Re(0001) / r²SCAN+rVV10 / d-band center εd (top-layer Re, vs. EF): -0.39 eV